compound, symmetry, theory, remark, result
tetragonal Ag₂HgSiS₄, No. 121, r2SCAN meta-GGA, signs depend on the cell's orientation, piezoelectric constant e14 -0.42 C/m2; piezoelectric constant e36 -0.12 C/m2
tetragonal MgCdSe₂, No. 115, r2SCAN+rVV10 and r2SCAN, signs depend on the cell's orientation, piezoelectric constant e15 -0.23 C/m2; piezoelectric constant e31 -0.25 C/m2
monoclinic Ba₈In₈O₁₉, No. 8, r2SCAN meta-GGA, signs depend on the cell's orientation, piezoelectric constant e31 0.09 C/m2; piezoelectric constant e32 -0.44 C/m2; piezoelectric constant e33 -0.14 C/m2; piezoelectric constant e35 0.18 C/m2
monoclinic Na₂CdGe₂S₆, No. 9, r2SCAN meta-GGA, signs depend on the cell's orientation, piezoelectric constant e11 0.11 C/m2; piezoelectric constant e12 -0.03 C/m2; piezoelectric constant e13 0.18 C/m2; piezoelectric constant e15 0.05 C/m2; piezoelectric constant e24 0.05 C/m2; piezoelectric constant e26 -0.13 C/m2
MgCr2Ge4O12, C2, r2SCAN+U and HSE06, signs depend on the cell's orientation, piezoelectric constant e14 0.01 C/m2; piezoelectric constant e16 -0.15 C/m2; piezoelectric constant e21 -0.33 C/m2; piezoelectric constant e22 0.13 C/m2; piezoelectric constant e23 0.44 C/m2; piezoelectric constant e25 0.05 C/m2
monoclinic Ga₂Se₂S, No. 9, r2SCAN meta-GGA, signs depend on the cell's orientation, piezoelectric constant e31 -0.08 C/m2; piezoelectric constant e32 -0.12 C/m2; piezoelectric constant e33 0.19 C/m2; piezoelectric constant e35 -0.03 C/m2
BaAu2F8, I-4, r2SCAN meta-GGA, signs depend on the cell's orientation, piezoelectric constant e14 -0.13 C/m2; piezoelectric constant e15 -0.01 C/m2; piezoelectric constant e31 -0.01 C/m2; piezoelectric constant e36 -0.28 C/m2
tetragonal Nb₂FeNiSn₂, No. 122, r2SCAN meta-GGA, signs depend on the cell's orientation, piezoelectric constant e14 1.55 C/m2; piezoelectric constant e36 1.78 C/m2
triclinic C₇H₁₄O₂Cl₂, No. 1, r2SCAN+rVV10 and r2SCAN, signs depend on the cell's orientation, piezoelectric constant e21 -0.07 C/m2; piezoelectric constant e22 -0.08 C/m2; piezoelectric constant e23 -0.04 C/m2; piezoelectric constant e24 0.00 C/m2; piezoelectric constant e25 0.00 C/m2; piezoelectric constant e26 0.01 C/m2
tetragonal CaLaMo₂O₈, No. 82, r2SCAN+U and HSE06, signs depend on the cell's orientation, piezoelectric constant e14 -0.16 C/m2; piezoelectric constant e15 -0.10 C/m2; piezoelectric constant e31 -0.32 C/m2; piezoelectric constant e36 0.70 C/m2
monoclinic Zn₂GeSiN₄, No. 4, r2SCAN meta-GGA, signs depend on the cell's orientation, piezoelectric constant e14 0.00 C/m2; piezoelectric constant e16 -0.30 C/m2; piezoelectric constant e21 -0.42 C/m2; piezoelectric constant e22 0.76 C/m2; piezoelectric constant e23 -0.40 C/m2; piezoelectric constant e25 0.02 C/m2
triclinic Li₆Zr₆HCl₁₈, No. 1, r2SCAN and HSE06, signs depend on the cell's orientation, piezoelectric constant e21 -0.04 C/m2; piezoelectric constant e22 0.07 C/m2; piezoelectric constant e23 -0.04 C/m2; piezoelectric constant e24 0.03 C/m2; piezoelectric constant e25 -0.05 C/m2; piezoelectric constant e26 0.13 C/m2
HgZn3S4, P-43m, r2SCAN meta-GGA, signs depend on the cell's orientation, piezoelectric constant e14 0.30 C/m2
orthorhombic BeSnAsP, No. 24, r2SCAN meta-GGA, signs depend on the cell's orientation, piezoelectric constant e14 0.07 C/m2; piezoelectric constant e25 0.06 C/m2; piezoelectric constant e36 0.05 C/m2
monoclinic GeNb₂O₆, No. 9, r2SCAN meta-GGA, signs depend on the cell's orientation, piezoelectric constant e31 0.61 C/m2; piezoelectric constant e32 0.32 C/m2; piezoelectric constant e33 0.33 C/m2; piezoelectric constant e35 0.33 C/m2
MgSc2VO6, P1, r2SCAN+U and HSE06, signs depend on the cell's orientation, piezoelectric constant e31 0.92 C/m2; piezoelectric constant e32 0.76 C/m2; piezoelectric constant e33 1.47 C/m2; piezoelectric constant e34 -0.20 C/m2; piezoelectric constant e35 -0.29 C/m2; piezoelectric constant e36 -0.25 C/m2
triclinic SrAg₂SiSeS₃, No. 1, r2SCAN meta-GGA, signs depend on the cell's orientation, piezoelectric constant e21 0.11 C/m2; piezoelectric constant e22 -0.08 C/m2; piezoelectric constant e23 -0.16 C/m2; piezoelectric constant e24 -0.13 C/m2; piezoelectric constant e25 0.07 C/m2; piezoelectric constant e26 -0.06 C/m2
tetragonal Sc₂P₃N₇, No. 113, r2SCAN meta-GGA, signs depend on the cell's orientation, piezoelectric constant e14 0.46 C/m2; piezoelectric constant e36 0.40 C/m2
BaMnTeO6, P312, r2SCAN+U and HSE06, signs depend on the cell's orientation, piezoelectric constant e14 -0.08 C/m2; piezoelectric constant e22 -0.32 C/m2
ZnH4C4O4, C2, r2SCAN meta-GGA, signs depend on the cell's orientation, piezoelectric constant e14 0.00 C/m2; piezoelectric constant e16 0.33 C/m2; piezoelectric constant e21 0.22 C/m2; piezoelectric constant e22 0.20 C/m2; piezoelectric constant e23 0.08 C/m2; piezoelectric constant e25 0.07 C/m2
BaLa2Se4, I-42d, r2SCAN+rVV10 and r2SCAN, signs depend on the cell's orientation, piezoelectric constant e14 -0.32 C/m2; piezoelectric constant e36 -0.25 C/m2
orthorhombic Ga₂S₃, No. 44, r2SCAN meta-GGA, signs depend on the cell's orientation, piezoelectric constant e15 0.28 C/m2; piezoelectric constant e24 0.27 C/m2; piezoelectric constant e31 0.09 C/m2; piezoelectric constant e32 0.03 C/m2; piezoelectric constant e33 -0.06 C/m2
monoclinic Y₄O(NO₃)(OH)₉, No. 4, r2SCAN meta-GGA, signs depend on the cell's orientation, piezoelectric constant e14 0.05 C/m2; piezoelectric constant e16 -0.05 C/m2; piezoelectric constant e21 -0.05 C/m2; piezoelectric constant e22 0.20 C/m2; piezoelectric constant e23 -0.01 C/m2; piezoelectric constant e25 0.04 C/m2
YAgTeSe, P21, r2SCAN+rVV10 and r2SCAN, signs depend on the cell's orientation, piezoelectric constant e34 0.25 C/m2; piezoelectric constant e36 0.00 C/m2
orthorhombic Nb₂O₅, No. 19, r2SCAN meta-GGA, signs depend on the cell's orientation, piezoelectric constant e14 0.79 C/m2; piezoelectric constant e25 0.94 C/m2; piezoelectric constant e36 0.71 C/m2
Cu4TiTe4, I-42m, r2SCAN meta-GGA, signs depend on the cell's orientation, piezoelectric constant e14 0.12 C/m2; piezoelectric constant e36 0.05 C/m2
orthorhombic Co₃VSe₂S₂, No. 35, r2SCAN and HSE06, signs depend on the cell's orientation, piezoelectric constant e15 0.03 C/m2; piezoelectric constant e24 0.05 C/m2; piezoelectric constant e31 0.07 C/m2; piezoelectric constant e32 0.01 C/m2; piezoelectric constant e33 -0.02 C/m2
LiGe2N3, Cmc21, r2SCAN meta-GGA, signs depend on the cell's orientation, piezoelectric constant e15 0.30 C/m2; piezoelectric constant e24 0.12 C/m2; piezoelectric constant e31 0.28 C/m2; piezoelectric constant e32 0.20 C/m2; piezoelectric constant e33 -0.68 C/m2
monoclinic Cs₂Hg₃I₈, No. 8, r2SCAN+rVV10 and r2SCAN, signs depend on the cell's orientation, piezoelectric constant e11 -0.02 C/m2; piezoelectric constant e12 0.01 C/m2; piezoelectric constant e13 0.05 C/m2; piezoelectric constant e15 0.00 C/m2; piezoelectric constant e24 -0.08 C/m2; piezoelectric constant e26 0.12 C/m2
tetragonal ScSnNbO₆, No. 102, r2SCAN meta-GGA, signs depend on the cell's orientation, piezoelectric constant e15 0.41 C/m2; piezoelectric constant e31 0.60 C/m2; piezoelectric constant e33 0.14 C/m2
monoclinic Zn₂Sn₂AsP₃, No. 5, r2SCAN meta-GGA, signs depend on the cell's orientation, piezoelectric constant e14 0.02 C/m2; piezoelectric constant e16 -0.04 C/m2; piezoelectric constant e21 -0.07 C/m2; piezoelectric constant e22 -0.01 C/m2; piezoelectric constant e23 0.00 C/m2; piezoelectric constant e25 0.04 C/m2
monoclinic Nb₂P₄O₁₅, No. 4, r2SCAN meta-GGA, signs depend on the cell's orientation, piezoelectric constant e34 0.05 C/m2; piezoelectric constant e36 -0.04 C/m2